* near-interface Al_Si in SiO2/4H-SiC (polar faces), d = 5.9 Å into 4H-SiC, interface 1: SiO2/Si-face 4H-SiC(0001): HISS (remark: one site in one model; shallow levels aren't counted) stable charge state at the VBM of 4H-SiC 0.00 e, defect charge state with the Fermi level at the conduction band edge of 4H-SiC -1 e